r2SCAN gives a Zn atom (bonded to 4 O; 3.67 Å from the defect) at an O vacancy holding one H (charge +1; as H on metal; the missing O was bonded to 2 In and 2 Zn; nearest metals Zn at 1.9 Å, In at 2.0 Å, In at 2.4 Å, Zn at 2.5 Å and Zn at 3.8 Å) in amorphous InGaZnO4 (remark: such values missed their lab check; a learned potential made the glass) a C_Q (e²qQ/h) of ⁶⁷Zn of 30.5 MHz and a quadrupolar asymmetry parameter η<sub>Q</sub> of 0.23.

LAK on r2SCAN geometries predicts that a Zn atom (bonded to 5 O; 2.51 Å from the defect) at interstitial H (charge +1; as a hydroxyl; nearest metals Zn at 2.4 Å, Zn at 2.5 Å, Zn at 2.6 Å, Zn at 2.6 Å and Zn at 2.7 Å) in amorphous In-Zn oxide (In:Zn = 1:5) (remark: such values missed their lab check; a learned potential made the glass; includes a lasting rearrangement of the glass) has a C_Q (e²qQ/h) of ⁶⁷Zn of 18.7 MHz.

r2SCAN predicts that a Zn atom (with a share of the trapped electrons; neighbours O at 1.92, 1.98 and 2.05 Å; nearest metal In at 2.58 Å; 2.47 Å from the defect) at interstitial H (charge -1; as a hydroxyl; nearest metals Zn at 2.4 Å, Zn at 2.5 Å, Ga at 2.5 Å, Ga at 2.8 Å and In at 3.2 Å) in amorphous InGaZnO_x (In/Ga/Zn molar ratio 1/1/4) (remark: such values missed their lab check; a learned potential made the glass; it may ionize in a larger cell; metals trap two of the electrons, and in HSE06 such forms are almost never as stable as charge +1; includes a lasting rearrangement of the glass) has a C_Q (e²qQ/h) of ⁶⁷Zn of 14.2 MHz and a quadrupolar asymmetry parameter η<sub>Q</sub> of 0.64.